First-principles data

formula & space group & method & result \\
\hline
C14H11BrO2S & P21 & r2SCAN+rVV10 & magnitude of the Br quadrupole coupling constant 569 MHz; highest Br NQR frequency 285 MHz \\
V3TiN4 & Pm-3m & r²SCAN & magnitude of the V quadrupole coupling constant 1.71 MHz; highest V NQR frequency 0.330 MHz \\
Be2BiRbCl8 & R-3 & r2SCAN+rVV10 & magnitude of the Bi quadrupole coupling constant 10.5 MHz; highest Bi NQR frequency 1.76 MHz; beryllium electric field gradient (Vzz) -0.40 ×10²¹ V/m²; electric field gradient asymmetry η at the beryllium nucleus 0.00; magnitude of the Be quadrupole coupling constant 0.514 MHz; highest Be NQR frequency 0.257 MHz \\
CrMoSe4 & P-6m2 & r2SCAN+rVV10 & magnitude of the Mo quadrupole coupling constant 3.73 MHz; highest Mo NQR frequency 1.12 MHz \\
Hf2VPtN & P4/mmm & r²SCAN & magnitude of the V quadrupole coupling constant 12.2 MHz; highest V NQR frequency 2.61 MHz; nitrogen electric field gradient (Vzz) -0.68 ×10²¹ V/m²; electric field gradient asymmetry η at the nitrogen nucleus 0.00; magnitude of the N quadrupole coupling constant 0.337 MHz; highest N NQR frequency 0.253 MHz \\
Sr6N3H2I & P-3m1 & r²SCAN & magnitude of the I quadrupole coupling constant 379 MHz; highest I NQR frequency 114 MHz \\
LaNiAgGe2 & I-4m2 & r²SCAN & magnitude of the Ni quadrupole coupling constant 2.04 MHz; highest Ni NQR frequency 1.02 MHz; silver electric field gradient (Vzz) 0.15 ×10²¹ V/m²; electric field gradient asymmetry η at the silver nucleus 0.00; germanium electric field gradient (Vzz) 7.10 ×10²¹ V/m²; electric field gradient asymmetry η at the germanium nucleus 0.30 \\
Sn2InBiBr8 & P-1 & r2SCAN+rVV10 & magnitude of the In quadrupole coupling constant 56.7 MHz; highest In NQR frequency 9.38 MHz; tin electric field gradient (Vzz) -9.17 ×10²¹ V/m²; electric field gradient asymmetry η at the tin nucleus 0.14 \\
NbOF3 & Aem2 & r2SCAN+rVV10 & magnitude of the O quadrupole coupling constant 1.47 MHz; highest O NQR frequency 0.403 MHz \\
Sc2Ni3CuSi4 & P-4m2 & r²SCAN & magnitude of the Cu quadrupole coupling constant 3.03 MHz; highest Cu NQR frequency 1.51 MHz \\
Sn2GaMg & P4/mmm & r²SCAN & magnitude of the Ga quadrupole coupling constant 4.62 MHz; highest Ga NQR frequency 2.31 MHz; tin electric field gradient (Vzz) -6.27 ×10²¹ V/m²; electric field gradient asymmetry η at the tin nucleus 0.00 \\
ScMnCuSe3 & P21/m & r²SCAN & magnitude of the Mn quadrupole coupling constant 15.1 MHz; highest Mn NQR frequency 4.01 MHz; scandium electric field gradient (Vzz) 0.79 ×10²¹ V/m²; electric field gradient asymmetry η at the scandium nucleus 0.04; magnitude of the Sc quadrupole coupling constant 4.21 MHz; highest Sc NQR frequency 0.901 MHz \\
Cr2K2GeSe6 & C2/m & r2SCAN+rVV10 & magnitude of the Cr quadrupole coupling constant 1.39 MHz; highest Cr NQR frequency 0.796 MHz; germanium electric field gradient (Vzz) -1.58 ×10²¹ V/m²; electric field gradient asymmetry η at the germanium nucleus 0.12; magnitude of the Ge quadrupole coupling constant 7.49 MHz; highest Ge NQR frequency 1.25 MHz \\
Hf2TiAgN & P4/mmm & r²SCAN & magnitude of the Ti quadrupole coupling constant 49.2 MHz; highest Ti NQR frequency 10.5 MHz; silver electric field gradient (Vzz) -2.56 ×10²¹ V/m²; electric field gradient asymmetry η at the silver nucleus 0.28; nitrogen electric field gradient (Vzz) -0.89 ×10²¹ V/m²; electric field gradient asymmetry η at the nitrogen nucleus 0.04 \\
W6VNb & P4/mmm & r²SCAN & magnitude of the V quadrupole coupling constant 0.489 MHz; highest V NQR frequency 0.105 MHz \\
Cs3AuS2 & R-3c & r2SCAN+rVV10 & magnitude of the S quadrupole coupling constant 17.3 MHz; highest S NQR frequency 8.65 MHz \\
BaAuGe & P63/mmc & r²SCAN & magnitude of the Ge quadrupole coupling constant 32.1 MHz; highest Ge NQR frequency 5.35 MHz \\
GaSrO2Cl & C2/m & r²SCAN & magnitude of the Ga quadrupole coupling constant 36.5 MHz; highest Ga NQR frequency 18.2 MHz; chlorine electric field gradient (Vzz) 1.14 ×10²¹ V/m²; electric field gradient asymmetry η at the chlorine nucleus 0.85; magnitude of the Cl quadrupole coupling constant 2.26 MHz; highest Cl NQR frequency 1.26 MHz \\
RbVH2P2O6 & Cmc21 & r2SCAN+U & magnitude of the V quadrupole coupling constant 8.88 MHz; highest V NQR frequency 1.74 MHz \\
In3RuSc & Pm-3m & r²SCAN & magnitude of the Ru quadrupole coupling constant 7.36 MHz; highest Ru NQR frequency 2.21 MHz \\
Al8Pd2Sr & C2/m & r²SCAN & magnitude of the Pd quadrupole coupling constant 49.4 MHz; highest Pd NQR frequency 13.6 MHz \\
Zr2La2O7 & C2/m & r²SCAN & magnitude of the Zr quadrupole coupling constant 9.39 MHz; highest Zr NQR frequency 2.65 MHz \\
Pd2MgSr2 & Fdd2 & r²SCAN & magnitude of the Mg quadrupole coupling constant 9.20 MHz; highest Mg NQR frequency 2.75 MHz; palladium electric field gradient (Vzz) -10.4 ×10²¹ V/m²; electric field gradient asymmetry η at the palladium nucleus 0.30; magnitude of the Pd quadrupole coupling constant 166 MHz; highest Pd NQR frequency 49.0 MHz \\
NiNbTi2 & P4/mmm & r²SCAN & magnitude of the Nb quadrupole coupling constant 29.5 MHz; highest Nb NQR frequency 4.92 MHz; nickel electric field gradient (Vzz) -3.01 ×10²¹ V/m²; electric field gradient asymmetry η at the nickel nucleus 0.00; magnitude of the Ni quadrupole coupling constant 11.8 MHz; highest Ni NQR frequency 5.90 MHz \\